Calculated properties

At the r²SCAN level, GaPO4 (P2_1/c, No. 14) shows a formation energy per atom of -2.28 eV atom⁻¹. In experiments on GaPO4 (trigonal, P3121), the formation enthalpy is -1413 kJ/mol.
At the r²SCAN level, Sr2CaC3S (P21/m) (no spin) shows a formation energy per atom of -0.80 eV atom⁻¹.
At the r2SCAN+rVV10 level, CaGe3Te4 (Pm-3m, No. 221) shows a formation energy per atom of -0.45 eV atom⁻¹.
At the r²SCAN level, Al2Hf3 (P4/mbm, No. 127) shows a formation energy per atom of -0.37 eV atom⁻¹.
At the r²SCAN level, ZnI2O6 (P2_1, No. 4) shows a formation energy per atom of -0.63 eV atom⁻¹.
At the r²SCAN level, Li4MgSb2 (P3m1) shows a formation energy per atom of -0.68 eV atom⁻¹.
According to r2SCAN+rVV10, Ge2SeI2 (Cm) has a formation energy per atom of -0.24 eV atom⁻¹.
According to r²SCAN, ZnBa2TeO6 (C2/m, No. 12) has a formation energy per atom of -2.21 eV atom⁻¹.
According to GGA-PBEsol, Sn2Al3Zn3Li12 (Imm2, No. 44) has a formation energy per atom of -0.28 eV atom⁻¹.
At the r²SCAN level, PaP2S6 (R-3, No. 148) shows a formation energy per atom of -0.72 eV atom⁻¹.
At the HSE06 level, La4Ge3 (I-43d, No. 220) shows a formation energy per atom of -0.96 eV atom⁻¹.
At the r²SCAN level, CaPt4Si4 (I4/m) shows a formation energy per atom of -0.85 eV atom⁻¹.
According to r2SCAN+rVV10, cinnabar HgTe has a formation energy per atom of -0.15 eV atom⁻¹. Measurements on HgTe (F-43m) find a formation enthalpy of -33.9 kJ/mol, or -0.176 eV/atom (298 K).
At the r2SCAN+rVV10 level, ThCr2Si2-type Ru2BaAs2 (I4/mmm, No. 139) shows a formation energy per atom of -0.81 eV atom⁻¹.
At the r2SCAN+rVV10 level, InRbO2 (R-3m, No. 166) shows a formation energy per atom of -1.81 eV atom⁻¹.
According to r2SCAN+rVV10, In4Ba (I4/mmm, No. 139) has a formation energy per atom of -0.52 eV atom⁻¹.
According to r2SCAN+rVV10, SnCd3Te (R3m, No. 160) has a formation energy per atom of -0.08 eV atom⁻¹.
At the r²SCAN level, Ba3PCl3 (Pm-3m, No. 221) shows a formation energy per atom of -2.35 eV atom⁻¹.
According to r2SCAN+rVV10, ReHfSi (P-62m, No. 189) has a formation energy per atom of -0.85 eV atom⁻¹.
At the r²SCAN level, CuMn2Li4As3 (P6_3/mmc, No. 194) shows a formation energy per atom of -0.64 eV atom⁻¹.
At the r²SCAN level, Al3Zn (Pm-3m, No. 221) shows a formation energy per atom of 0.04 eV atom⁻¹.
According to r²SCAN, NiSmNaO4 (I4mm, No. 107) has a formation energy per atom of -2.09 eV atom⁻¹.
According to r²SCAN, Li3Cl (P63/m) has a formation energy per atom of -0.72 eV atom⁻¹.
At the HSE06+D3 level, Bi3La2Te3I9 (Cm, No. 8) shows a formation energy per atom of -0.95 eV atom⁻¹.
At the GGA-PBEsol level, Sn4Li11 (Pm-3m, No. 221) shows a formation energy per atom of -0.34 eV atom⁻¹.
At the r2SCAN+rVV10 level, BaSbF (I4/mmm, No. 139) shows a formation energy per atom of -2.49 eV atom⁻¹.
According to r²SCAN, TaMo2 (I4/mmm) has a formation energy per atom of -0.18 eV atom⁻¹.
At the vdW-DF-cx level, beta-GaS (P6_3/mmc, No. 194) shows a formation energy per atom of -0.67 eV atom⁻¹. In the lab, it shows a formation enthalpy of -209.2 kJ/mol (hexagonal, 298 K).
At the r²SCAN level, CuNb16Ti (P-31m, No. 162) shows a formation energy per atom of 0.03 eV atom⁻¹.
According to r²SCAN, IrRh3YLi (R3m, No. 160) has a formation energy per atom of -0.47 eV atom⁻¹.
At the r2SCAN+rVV10 level, Ca3SbN (Pm-3m) shows a formation energy per atom of -1.33 eV atom⁻¹.
According to r²SCAN, Pt3PdS4 (Fmmm, No. 69) has a formation energy per atom of -0.53 eV atom⁻¹.